## tetragonal NaLaHfSnO<sub>6</sub> in I-4, +0.8% uniaxial strain parallel to [110]
r²SCAN results
strain energy: 0.575 meV/atom
uniaxial tensile stress (negative in compression): 1.966 GPa

## trigonal ordered GaAs<sub>0.5</sub>Sb<sub>0.5</sub> in P3m1, (0001) in-plane biaxial strain of +2%
r2SCANh results
remark: doubtful: it includes the strain energy of another functional's geometry
strain energy: 19.71 meV/atom

## SiO2 in C2, -1% biaxial strain in the (001) plane
LDA results
strain energy: 1.038 meV/atom
mean in-plane stress (negative in compression): -0.991 GPa

## Cd7S3Se2Te2 in Imm2, -1% biaxial strain in the (010) plane
Stillinger-Weber (force field) results
strain energy: 1.832 meV/atom
mean in-plane stress (negative in compression): -1.056 GPa

## tetragonal HfO<sub>2</sub> (hafnium oxide) in P4<sub>2</sub>/nmc, (001)-plane biaxial strain: -3.6%, cell clamped out of plane
PBEsol results
remark: doubtful
strain energy: 62.83 meV/atom

## willemite-II silicon nitride, (001) in-plane biaxial strain of +2%
PBE results
strain energy: 8.794 meV/atom
mean in-plane stress (negative in compression): 7.358 GPa

## tetragonal Ag<sub>3</sub>Al<sub>5</sub> in P4/mmm, (001) in-plane biaxial strain of +2%
EAM (force field) results
strain energy: 3.660 meV/atom
mean in-plane stress (negative in compression): 1.628 GPa

## trigonal ordered Mg<sub>0.5</sub>Zn<sub>0.5</sub>O in P-3m1, -1.2% uniaxial strain parallel to [11-20]
PET-MAD-S 1.6 (machine-learned potential) results
strain energy: 1.130 meV/atom
uniaxial tensile stress (negative in compression): -3.242 GPa

## Co4Hf4Ge7 in I4/mmm, -0.5% biaxial strain in the (001) plane
PET-OMat-S (machine-learned potential) results
strain energy: 0.823 meV/atom
mean in-plane stress (negative in compression): -1.760 GPa

## trigonal SnGeSi<sub>4</sub> in P3m1, -1.5% uniaxial strain parallel to [1-100]
GFN1-xTB (tight binding) results
strain energy: 1.456 meV/atom
uniaxial tensile stress (negative in compression): -1.261 GPa

## hexagonal LaH<sub>2</sub>F in P6/mmm, uniaxially strained by -3% along [11-20], zero transverse strain
PBEsol results
strain energy: 5.453 meV/atom
uniaxial tensile stress (negative in compression): -3.465 GPa

## orthorhombic Cd<sub>5</sub>Hg<sub>2</sub>SeTe<sub>6</sub> in Imm2, (001) in-plane biaxial strain of +1%
PET-OMAD-S+D3(BJ) (machine-learned potential) results
strain energy: 0.623 meV/atom
mean in-plane stress (negative in compression): 0.305 GPa

## monoclinic HfTi<sub>2</sub>Nb<sub>3</sub>N<sub>6</sub> in C2/m, -2% uniaxial strain parallel to [001]
SevenNet-0 (machine-learned potential) results
strain energy: 2.505 meV/atom
uniaxial tensile stress (negative in compression): -3.500 GPa

## Ge in P43212, -1.2% uniaxial strain along [110]
CHGNet 0.3.0 (machine-learned potential) results
remark: doubtful: it relaxed to a cell whose proportions differ from the given one's by over 8%
strain energy: 0.149 meV/atom
uniaxial tensile stress (negative in compression): -0.197 GPa

## TiSe<sub>2</sub> (titanium diselenide), ultrathin sheet, under an in-plane biaxial strain of -1.5%
PET-MAD-S 1.6 (machine-learned potential) results
strain energy: 4.262 meV/atom
mean normal membrane stress (tension positive): -1.270 N/m

## orthorhombic HfNb<sub>7</sub>C<sub>2</sub>N<sub>6</sub> in Pmm2, (100) in-plane biaxial strain of -2.4%
PET-OMat-S (machine-learned potential) results
strain energy: 28.89 meV/atom
mean in-plane stress (negative in compression): -18.05 GPa

## monoclinic Li<sub>2</sub>CoRhO<sub>4</sub> in C2/m, (100) in-plane biaxial strain of -1%
SCAN results
remark: doubtful: it includes the strain energy of another functional's geometry
strain energy: -3.197 meV/atom

## TaNbC2 in C2/m, +0.8% uniaxial strain along [001]
PET-OMat-S (machine-learned potential) results
strain energy: 0.906 meV/atom
uniaxial tensile stress (negative in compression): 3.157 GPa

## Ruddlesden-Popper strontium orthotitanate, (110)-plane biaxial strain: +2%, cell clamped out of plane
PW91 results
strain energy: 9.910 meV/atom
mean in-plane stress (negative in compression): 5.373 GPa

## β-Ge3N4 in P63/m, -1.5% biaxial strain in the (0001) plane
PBE+D3(BJ) results
remark: doubtful: it includes the strain energy of another functional's geometry
strain energy: 10.01 meV/atom

## SnPtS<sub>3</sub>Se, ultrathin sheet, uniaxial strain ε<sub>xx</sub> = +3%, x ∥ shortest lattice vector
PBE results
strain energy: 7.558 meV/atom
uniaxial stress (tension positive): 2.083 N/m

## monoclinic Cu<sub>2</sub>InAlO<sub>4</sub> in C2/m, -1% uniaxial strain parallel to [100]
SevenNet-0+D3(BJ) (machine-learned potential) results
strain energy: 0.992 meV/atom
uniaxial tensile stress (negative in compression): -2.635 GPa

## trigonal Ga<sub>6</sub>PAs<sub>5</sub> in P3m1, (10-10) in-plane biaxial strain of -1.2%
GFN1-xTB (tight binding) results
strain energy: 2.558 meV/atom
mean in-plane stress (negative in compression): -1.479 GPa

## MoSeTe, ultrathin sheet, under an in-plane biaxial strain of +1.2%
PBEsol results
strain energy: 3.446 meV/atom
mean normal membrane stress (tension positive): 1.448 N/m